DFT results

1. NiSi (Pnma), interstitial-substitutional H-O pair, with O replacing Ni and displaced from the ideal lattice site,, MnP type structure, 96-site supercell, 2.32 Å apart, sharing no host neighbours, H beside 1 Ni and 1 Si, O beside 3 Si: r2SCAN change in the relaxation volume on pairing -0.8 Å³, largest displacement of a host atom 0.30 Å, Bader charge of H -0.41 e, shortest H-Ni distance 1.57 Å, Bader charge of O -1.73 e, shortest O-Si distance 1.74 Å
2. Al₂Cu (I4/mcm), pair of substitutional manganese (replacing copper) and interstitial oxygen atoms, θ phase structure, 96-site supercell, 3.12 Å apart, sharing 2 host neighbours, O beside 4 Al: r2SCAN change in the relaxation volume on pairing 0.4 Å³, largest displacement of a host atom 0.23 Å, Bader charge of Mn -1.80 e, shortest Mn-Cu distance 2.41 Å, displacement of Mn off the lattice site 0.09 Å, Bader charge of O -1.82 e